Calculated properties

aminated m-HfO2(001) slab carrying bridge-bonded NH2 (3.8 nm⁻²) and bridge-bonded OH (3.8 nm⁻²), reaction N-H* + SiMe3(NMe2) → N-SiMe3* + HNMe2 (SiMe3(NMe2) = (dimethylamino)trimethylsilane), in-plane cell area 1.06 nm², pressure of the gas 10 Pa
functional: transition-state theory on rev-vdW-DF2//r2SCAN+rVV10
remark: this method missed its lab check on sticking probabilities; a lower path may exist; the slab has a lower form
Arrhenius parameter E_a for the rate constant from the adsorbed state at 250 °C: 1.50 eV
common logarithm of the forward reaction rate coefficient (per second, from the adsorbed state) at 250 °C: -3.6
log10 of the reverse rate constant in s⁻¹ at 250 °C: -3.5
log10 of the fraction of impinging molecules that react at 250 °C: -16.3

Si(100)-(2×1), with one H on each dimer atom, reaction [C4H10O3P]* + Ru(tmm)(CO)3 → [C4H10O3P]Ru(tmm)(CO)2* + CO (Ru(tmm)(CO)3 = tricarbonyl(trimethylenemethane)ruthenium) at a full inhibitor layer of butylphosphonic acid (bound by BuPO3H2 + H* → PC4H10O3* + H2; 5.1 per nm²), less one molecule per cell,, 1.18 nm² cell, gas at 10 Pa
functional: transition-state theory on rev-vdW-DF2//r2SCAN+rVV10
remark: not checked against measurements; from a constrained structure, not a true saddle; with estimated vibrations
Arrhenius parameter E_a for the rate constant from the adsorbed state at 250 °C: 2.38 eV
common logarithm of the forward reaction rate coefficient (per second, from the adsorbed state) at 250 °C: -8.5
log10 of the reverse rate constant in s⁻¹ at 250 °C: 10.8
log10 of the fraction of impinging molecules that react at 250 °C: -22.3

clean (100)-oriented TiN surface, reaction IiPr → C9H15N2* + H* (by C-H scission, on the surface's metal atoms; IiPr = 1,3-diisopropylimidazol-2-ylidene), in-plane cell area 1.16 nm², pressure of the gas 10 Pa
functional: transition-state theory on r2SCAN+rVV10
remark: this method missed its lab check on sticking probabilities; crowded by its periodic images
Arrhenius parameter E_a for the rate constant from the adsorbed state at 250 °C: 1.55 eV
log10 of the frequency factor for reaction of the adsorbed molecule in s⁻¹ at 250 °C: 12.2
common logarithm of the forward reaction rate coefficient (per second, from the adsorbed state) at 250 °C: -2.7

bare Ru(0001) surface, reaction HfCl4 → HfCl3* + Cl* at a full inhibitor layer of butanethiol (bound by BuSH → C4H9S* + ½ H2; 5.7 per nm²), in-plane cell area 1.57 nm², pressure of the gas 10 Pa
functional: transition-state theory on rev-vdW-DF2//r2SCAN+rVV10
remark: not checked against measurements; from a constrained structure, not a true saddle; the inhibitors move aside, over an unknown barrier; the top may be a constrained point on the way into the layer; with estimated vibrations
Arrhenius parameter E_a for the rate constant from the adsorbed state at 250 °C: 2.31 eV
common logarithm of the forward reaction rate coefficient (per second, from the adsorbed state) at 250 °C: -10.2
log10 of the reverse rate constant in s⁻¹ at 250 °C: 4.4
log10 of the forward rate per site in s⁻¹ at 250 °C, ignoring the reverse reaction: -20.8

bare W(110) surface, reaction Hf(MeCp)2Me(OMe) → C14H19HfO* + H* (by C-H scission; Hf(MeCp)2Me(OMe) = methoxo(methyl)bis(methylcyclopentadienyl)hafnium) at a full inhibitor layer of 3-hexyne (bound by hexyne → C6H9* + ½ H2; 3.4 per nm²), in-plane cell area 1.48 nm², pressure of the gas 10 Pa
functional: transition-state theory on r2SCAN+rVV10
remark: not checked against measurements; with estimated vibrations
Arrhenius parameter E_a for the rate constant from the adsorbed state at 250 °C: 1.72 eV
log10 of the frequency factor for reaction of the adsorbed molecule in s⁻¹ at 250 °C: 10.7
common logarithm of the forward reaction rate coefficient (per second, from the adsorbed state) at 250 °C: -5.9
log10 of the fraction of impinging molecules that react at 250 °C: -18.6

amorphous SiO2 with 4.1 OH per 100 Å² of surface, reaction [C2H3O2]* + WCl5 → Cl* + [C2H3O2]WCl4 at a full inhibitor layer of acetic acid (bound by AcOH + OH* → C2H3O2* + H2O; 3.4 per nm²), in-plane cell area 1.45 nm², pressure of the gas 10 Pa
functional: transition-state theory on optB88-vdW//r2SCAN+rVV10
remark: not checked against measurements; an unconfirmed saddle; one patch of a glass that a learned potential made; the slab has a lower form; with estimated vibrations
Arrhenius parameter E_a for the rate constant from the adsorbed state at 400 °C: 1.71 eV
common logarithm of the forward reaction rate coefficient (per second, from the adsorbed state) at 400 °C: 0.4
log10 of the reverse rate constant in s⁻¹ at 400 °C: 1.5
log10 of the fraction of impinging molecules that react at 400 °C: -7.4

monoclinic ZrO2(-111), hydroxylated (4.5 bridging OH per nm²), reaction O-H* + Ru(EtCp)2 → O-Ru(EtCp)* + EtCpH (Ru(EtCp)2 = bis(ethylcyclopentadienyl)ruthenium) at a full inhibitor layer of 3-hexyne (bound by hexyne + H* → C6H11*; 3.0 per nm²), less one molecule per cell,, in-plane cell area 1.33 nm², pressure of the gas 10 Pa
functional: transition-state theory on rev-vdW-DF2//r2SCAN+rVV10
remark: not checked against measurements; the reference layer relaxed to a lower form; with estimated vibrations
Arrhenius parameter E_a for the rate constant from the adsorbed state at 250 °C: 1.96 eV
common logarithm of the forward reaction rate coefficient (per second, from the adsorbed state) at 250 °C: -6.4
log10 of the reverse rate constant in s⁻¹ at 250 °C: 12.7
Arrhenius activation energy for product desorption into the gas phase at 250 °C: 0.90 eV
common logarithm of k_des in s⁻¹ for the volatile product at 250 °C: 11.3
log10 of the fraction of impinging molecules that react at 250 °C: -21.1

a-Si3N4 with an areal density of 4.3 per nm² for NH2 and 4.3 per nm² for NH, reaction C5HF6O2* + H2 → Hhfac + H* at a full inhibitor layer of hexafluoroacetylacetone (enol) (bound by Hhfac + NH2* → C5HO2F6* + NH3; 1.7 per nm²), in-plane cell area 1.16 nm², pressure of the gas 10 Pa
functional: transition-state theory on ωB97M-V//r2SCAN+rVV10
remark: r2SCAN+rVV10 missed its lab check on layers' densities and losses; its edge-sharing tetrahedra may be unusually reactive; one patch of a glass that a learned potential made; the slab has a lower form
Arrhenius parameter E_a for the rate constant from the adsorbed state at 250 °C: 2.29 eV
common logarithm of the forward reaction rate coefficient (per second, from the adsorbed state) at 250 °C: -13.2
log10 of the reverse rate constant in s⁻¹ at 250 °C: -2.3
Arrhenius activation energy for product desorption into the gas phase at 250 °C: 0.64 eV
common logarithm of k_des in s⁻¹ for the volatile product at 250 °C: 11.4
log10 of the fraction of impinging molecules that react at 250 °C: -25.4

4H-SiC(0001), with one OH on each top Si atom, reaction OH* + aniline → NHPh* + H2O, 0.98 nm² cell, gas at 10 Pa
functional: transition-state theory on rev-vdW-DF2//r2SCAN+rVV10
remark: this method missed its lab check on sticking probabilities; a higher saddle may lie on the way; an unconfirmed saddle; on the hexagonally stacked one of this polytype's two terraces; with estimated vibrations
Arrhenius parameter E_a for the rate constant from the adsorbed state at 250 °C: 3.25 eV
common logarithm of the forward reaction rate coefficient (per second, from the adsorbed state) at 250 °C: -18.6
log10 of the reverse rate constant in s⁻¹ at 250 °C: -5.5
log10 of the fraction of impinging molecules that react at 250 °C: -31.3

amorphous TiO2 with 4.1 OH per 100 Å² of surface, reaction O-H* + Ru(EtCp)2 → O-Ru(EtCp)* + EtCpH (Ru(EtCp)2 = bis(ethylcyclopentadienyl)ruthenium) at a full inhibitor layer of acetylacetone (enol) (bound by Hacac + OH* → C5H7O2* + H2O; 2.0 per nm²), in-plane cell area 1.46 nm², pressure of the gas 10 Pa
functional: transition-state theory on optB88-vdW//r2SCAN+rVV10
remark: not checked against measurements; from a constrained structure, not a true saddle; one patch of a glass that a learned potential made; with estimated vibrations
Arrhenius parameter E_a for the rate constant from the adsorbed state at 250 °C: 2.82 eV
common logarithm of the forward reaction rate coefficient (per second, from the adsorbed state) at 250 °C: -14.4
log10 of the reverse rate constant in s⁻¹ at 250 °C: 3.0
log10 of the fraction of impinging molecules that react at 250 °C: -20.0

amorphous InGaZnO4 with 6.9 OH per 100 Å² of surface, reaction HfCl4 → HfCl3* + Cl*, in-plane cell area 1.16 nm², pressure of the gas 10 Pa
functional: transition-state theory on ωB97M-V//r2SCAN+rVV10
remark: r2SCAN+rVV10 missed its lab check on sticking probabilities; a lower path may exist; an unconfirmed saddle; includes a rearrangement of the surface; one patch of a glass that a learned potential made; other bonds change too; the adsorbed molecule has a nearly broken bond; the slab has a lower form; with estimated vibrations
Arrhenius parameter E_a for the rate constant from the adsorbed state at 250 °C: 1.45 eV
common logarithm of the forward reaction rate coefficient (per second, from the adsorbed state) at 250 °C: -1.2
log10 of the forward rate per site in s⁻¹ at 250 °C, ignoring the reverse reaction: -1.2

amorphous Al2O3 with 7.2 OH per 100 Å² of surface, reaction O-H* + AlMe2(OiPr) → O-AlMe2* + iPrOH (AlMe2(OiPr) = isopropoxodimethylaluminium) at a full inhibitor layer of acetic acid (bound by AcOH + OH* → C2H3O2* + H2O; 5.4 per nm²), in-plane cell area 1.11 nm², pressure of the gas 10 Pa
functional: transition-state theory on optB88-vdW//r2SCAN+rVV10
remark: not checked against measurements; one patch of a glass that a learned potential made; the reference layer relaxed to a lower form; the slab has a lower form; with estimated vibrations
Arrhenius parameter E_a for the rate constant from the adsorbed state at 250 °C: 2.53 eV
common logarithm of the forward reaction rate coefficient (per second, from the adsorbed state) at 250 °C: -11.3
log10 of the reverse rate constant in s⁻¹ at 250 °C: 7.2
log10 of the fraction of impinging molecules that react at 250 °C: -20.2

bare Cu(111) surface, reaction [C5H7O2]* + HfCp2Cl2 → Cl* + [C5H7O2]Hf(C5H5)2Cl* (HfCp2Cl2 = dichlorobis(cyclopentadienyl)hafnium) at a full inhibitor layer of acetylacetone (enol) (bound by Hacac → C5H7O2* + ½ H2; 2.7 per nm²), in-plane cell area 1.48 nm², pressure of the gas 10 Pa
functional: transition-state theory on rev-vdW-DF2//r2SCAN+rVV10
remark: not checked against measurements; a higher saddle may lie on the way; an unconfirmed saddle; with estimated vibrations
Arrhenius parameter E_a for the rate constant from the adsorbed state at 250 °C: 0.84 eV
common logarithm of the forward reaction rate coefficient (per second, from the adsorbed state) at 250 °C: 4.5
log10 of the forward rate per site in s⁻¹ at 250 °C, ignoring the reverse reaction: -3.8

bare Mo(110) surface, reaction MoO2Cl2 → MoO2Cl* + Cl* at a full inhibitor layer of 1-hexyne (bound by BuCCH → C6H9* + ½ H2; 5.9 per nm²), in-plane cell area 1.54 nm², pressure of the gas 10 Pa
functional: transition-state theory on rev-vdW-DF2//r2SCAN+rVV10
remark: not checked against measurements; from a constrained structure, not a true saddle; the inhibitors move aside, over an unknown barrier; the top may be a constrained point on the way into the layer; with estimated vibrations
Arrhenius parameter E_a for the rate constant from the adsorbed state at 400 °C: 2.44 eV
common logarithm of the forward reaction rate coefficient (per second, from the adsorbed state) at 400 °C: -6.5
log10 of the reverse rate constant in s⁻¹ at 400 °C: -1.3
log10 of the forward rate per site in s⁻¹ at 400 °C, ignoring the reverse reaction: -16.9

bare Co(0001) surface, reaction TiCl4 → TiCl3* + Cl*, in-plane cell area 0.84 nm², pressure of the gas 10 Pa
functional: transition-state theory on r2SCAN+rVV10
remark: this method missed its lab check on sticking probabilities
Arrhenius parameter E_a for the rate constant from the adsorbed state at 250 °C: 0.19 eV
log10 of the frequency factor for reaction of the adsorbed molecule in s⁻¹ at 250 °C: 12.9
common logarithm of the forward reaction rate coefficient (per second, from the adsorbed state) at 250 °C: 11.1
log10 of the reverse rate constant in s⁻¹ at 250 °C: 10.3
log10 of the forward rate per site in s⁻¹ at 250 °C, ignoring the reverse reaction: 4.2

bare Pt(111) surface, reaction Si(nPr)(OMe)3 → C6H15O3Si* + H* (by C-H scission; Si(nPr)(OMe)3 = trimethoxy(propyl)silane), in-plane cell area 1.07 nm², pressure of the gas 10 Pa
functional: transition-state theory on rev-vdW-DF2//r2SCAN+rVV10
remark: this method missed its lab check on sticking probabilities; its electronic state is in doubt; with estimated vibrations
Arrhenius parameter E_a for the rate constant from the adsorbed state at 250 °C: 0.70 eV
common logarithm of the forward reaction rate coefficient (per second, from the adsorbed state) at 250 °C: 6.0
log10 of the reverse rate constant in s⁻¹ at 250 °C: 5.8
log10 of the fraction of impinging molecules that react at 250 °C: -4.0

amorphous WO3 with 4.1 OH per nm² (a model of tungsten's native oxide), carrying the product of O-H* + MoO2Cl2 → O-MoO2Cl* + HCl, reaction MoO2Cl* + H2 → MoHO2* + HCl, in-plane cell area 1.46 nm², pressure of the gas 10 Pa
functional: transition-state theory on HSE06-D3(BJ)//r2SCAN+rVV10
remark: not checked against measurements; a lower path may exist; one patch of a glass that a learned potential made; the precursor's own reaction is doubtful
Arrhenius parameter E_a for the rate constant from the adsorbed state at 250 °C: 1.26 eV
common logarithm of the forward reaction rate coefficient (per second, from the adsorbed state) at 250 °C: -2.8
log10 of the reverse rate constant in s⁻¹ at 250 °C: 8.6
log10 of the fraction of impinging molecules that react at 250 °C: -15.0